Calculated properties

HfB2 [P6/mmm, hexagonal], interstitial Al diffusion by DFT-r2SCAN (remark: not checked against measurements) → 3D migration barrier 4.33 eV, energy of the true interstitial relative to the lowest-energy configuration, in which it occupies a host site 4.01 eV, diffusion barrier between interstitial sites, excluding paths that rest on a host atom's site 0.33 eV
hydrogenated amorphous silicon carbide (SiC:H) with 42% H (modelled as Si40C44H60), reaction Si-Si + CH3OH → Si-OCH3 + H-Si of one molecule with one Si-Si bond, at one 2.47 Å bond picked as typical, with the attacked Si bonded to 3 C and 1 Si, and the leaving Si to 3 C and 1 Si at angles of 94°, 119° and 126° to the bond by PBE0-D3(BJ) on r2SCAN+rVV10 geometries (remark: not checked against measurements; the glass is a bond-switching model) → encounter complex energy relative to the infinitely separated molecule and glass 1.82 eV